* one H2O molecule on free-standing graphene with a ten-atom hole (two fused rings) whose 8 rim atoms each carry one H, at the transition state for passing through: r2SCAN+rVV10 widening of the opening (mean in-plane move of the nearest atoms away from the guest) 0.07 Å